Computed values

compound & space group & system & method & remark & result \\
\hline
Li$_2$EuGeS$_4$ & I$\bar{4}$2m & Li-site Co, 1 in 8 & r²SCAN & - & net μ$_{spin}$ per cell 30 Bohr magnetons; largest atomic spin magnetic moment 6.901 Bohr magnetons \\
Cd$_5$HgSe$_6$ & P31m & Cd-site Au (site 2 of 2), 1 in 15 & HSE12 & doubtful & net μ$_{spin}$ per cell 1 Bohr magnetons \\
Ag$_2$CdSiSe$_4$ & I$\bar{4}$2m & Ag-site Pt, 1 in 8 & r2SCANh & doubtful & net μ$_{spin}$ per cell 0.996 Bohr magnetons; largest atomic spin magnetic moment 0.448 Bohr magnetons \\
KMg$_4$Bi$_3$ & P4/mmm & neutral Bi vacancy defect (4-fold site), 32-atom cell & PBEsol & - & net μ$_{spin}$ per cell 1 Bohr magnetons; largest atomic spin magnetic moment 0.067 Bohr magnetons \\
Ti3Nb2Ge3 & P63/mcm & V substituting for Ti, 1 in 12 & r²SCAN & doubtful & net μ$_{spin}$ per cell 2.612 Bohr magnetons \\
stannite Cu$_2$CdSiTe$_4$ & I$\bar{4}$2m & Cu-site Sc, 1 in 8 & PBEsol & doubtful: the moment doesn't fit the electron count, so bands are partly filled on this k-mesh & net μ$_{spin}$ per cell 0.519 Bohr magnetons; largest atomic spin magnetic moment 0.225 Bohr magnetons \\
Sr$_3$CoPtO$_6$ & R$\bar{3}$c & Pt-site Ga, 1 in 4 & AK13 & - & net μ$_{spin}$ per cell 13 Bohr magnetons; largest atomic spin magnetic moment 2.725 Bohr magnetons \\
BaBr2F8 & I-4 & neutral Ba vacancy (8-fold site), 44-atom cell & rMS-RPBEl & - & net μ$_{spin}$ per cell 2 Bohr magnetons; largest atomic spin magnetic moment 0.122 Bohr magnetons \\
Bi$_2$Al$_4$O$_9$ & Pbam & Bi-site Ru, 1 in 4 & SCAN+rVV10 & - & net μ$_{spin}$ per cell 1 Bohr magnetons; largest atomic spin magnetic moment 0.776 Bohr magnetons \\
AgGaS$_2$ & Pna2$_1$ & S-site Sb (site 2 of 2), 1 in 16 & PBEsol & - & net μ$_{spin}$ per cell 1 Bohr magnetons; largest atomic spin magnetic moment 0.218 Bohr magnetons \\
CoNiCuSi & F$\bar{4}$3m & Co-site Au, 1 in 8 & HISS & doubtful & net μ$_{spin}$ per cell 11.87 Bohr magnetons \\
Mg2CdZn4O7 & R3m & neutral Zn vacancy (site 3 of 4), 42-atom cell & vdW-DF-cx & doubtful: the moment doesn't fit the electron count, so bands are partly filled on this k-mesh & net μ$_{spin}$ per cell 1.751 Bohr magnetons; largest atomic spin magnetic moment 0.297 Bohr magnetons \\